DFT results

compound, symmetry, functional, ρ_calc [g/cm³], E_hull (compound itself excluded from the hull) [meV atom⁻¹], cohesion energy [eV/atom], electronic density of states at the Fermi level N(EF) [per eV per atom]
C2 Nb2 Ti1, No. 12, DFT-r2SCAN, 6.69, 15, 7.30, 0.43
Ca1 Co1 Ni1 Si2, No. 119, DFT-r2SCAN, 4.72, 0, 4.75, 0.44
Ni2 Sc2 Si3, No. 63, DFT-r2SCAN, 4.72, 15, 5.31, 0.43
LaRh3B2, P6/mmm, DFT-r2SCAN, 9.52, 20, 6.16, 0.49